Calculated properties

Sn₃SeS₃ in Cmcm by r2SCAN+rVV10 → reflectance at 450 nm 45 %, reflectance at 550 nm 42 %, reflectance at 633 nm 36 %, reflectance at 650 nm 35 %
Ca₅Pd₆Sn in Immm by DFT-r2SCAN → reflectance at 450 nm 46 %, reflectance at 550 nm 58 %, reflectance at 633 nm 65 %, reflectance at 650 nm 66 %
WCoPt2 in I4/mmm by DFT-r2SCAN → reflectance at 450 nm 60 %, reflectance at 550 nm 57 %, reflectance at 633 nm 57 %, reflectance at 650 nm 57 %
BaPdBi₃ in Pmn2₁ by r2SCAN+rVV10 → reflectance at 450 nm 52 %, reflectance at 550 nm 54 %, reflectance at 633 nm 56 %, reflectance at 650 nm 56 %
Ti₂RhGe₂ in P4/mbm by DFT-r2SCAN → reflectance at 450 nm 48 %, reflectance at 550 nm 48 %, reflectance at 633 nm 50 %, reflectance at 650 nm 50 %
Ta₄ZnGe in P4/mcc by DFT-r2SCAN → reflectance at 450 nm 51 %, reflectance at 550 nm 54 %, reflectance at 633 nm 53 %, reflectance at 650 nm 53 %
Au₂CuGa in Amm2 by DFT-r2SCAN → reflectance at 450 nm 58 %, reflectance at 550 nm 69 %, reflectance at 633 nm 73 %, reflectance at 650 nm 74 %
Ba₃Zn₂In₃ in Cmcm by DFT-r2SCAN → reflectance at 450 nm 53 %, reflectance at 550 nm 52 %, reflectance at 633 nm 50 %, reflectance at 650 nm 49 %